Simulation summary

- tetragonal Ge2Cu3ZnO6 in #99, in the Ge2Sn3ZnO6 lattice: rev-vdW-DF2 near-Fermi-level density of states (DOS, window half-width ≈ 0.4 eV) 0.279 states/eV per atom, spin polarization near the Fermi level -6.83 %
- RbNbS3 in Amm2, on the lattice of KNbS3: GGA-PBEsol mean NN distance 2.484 Å, mean distance d_avg of the 11 nearest atoms from the Rb site 3.401 Å
- Ca2PtRhSi2 in P21/m, +1.5% biaxial strain in the (001) plane: rSCAN near-Fermi-level density of states (DOS, window half-width ≈ 0.4 eV) 0.529 states/eV per atom
- cubic platinum(II) sulfide in #216: rSCAN (remark: doubtful: it includes the strain energy of another functional's geometry) structural energy difference relative to the P42/mmc form 541.4 meV per atom